Q: What does LDA on r2SCAN+rVV10 geometries give for a free-standing (101) film of 3 cation layers cut from tetragonal (P42/nmc) HfO2 (indexed on a 3.6 × 3.6 × 5.2 Å cell, with 4 × (O replaced by 2 F) on each face per 45 Å² cell) (remark: not checked against measurements; it may have no barrier to the lower form; only metastable)?
A: The surface energy γ (mean of both faces, relative to the crystal and free HF and H2O at 0 K) is -0.81 J/m², the energy with respect to the bulk monoclinic (P21/c) phase and isolated HF and H2O molecules at 0 K is -261.7 meV per cation, the surface reaction energy for HF on the bare film, per O swapped for 2 F with H2O eliminated (negative if downhill) is -1.589 eV and the abs(E_vac(top face) − E_vac(bottom face)) is 0.00 eV.

Q: What does LDA on r2SCAN+rVV10 geometries give for a substrate-free Hf0.5Zr0.5O2 film 8 cation layers thick, cut parallel to the (-101) plane of the monoclinic P21/c crystal (Hf/Zr in alternate layers, double-sided adsorption, 2 H2O per side, cell area 35 Å²) (remark: the same calculation in r2SCAN+rVV10 missed its lab check)?
A: The surface energy γ (mean of both faces, relative to the crystal and free H2O at 0 K) is -0.04 J/m² and the adsorption energy per H2O relative to the bare film (negative if favorable) is -1.766 eV.

Q: What does r2SCAN on r2SCAN+rVV10 geometries give for a substrate-free ZrO2 film 5 cation layers thick, cut parallel to the (-111) plane of the monoclinic P21/c crystal (clean surface) (remark: not checked against measurements)?
A: The surface energy γ (mean of both faces) is 1.14 J/m², the relative energy ΔE referenced to monoclinic P21/c bulk is 315.8 meV per cation and the abs(E_vac(top face) − E_vac(bottom face)) is 0.00 eV.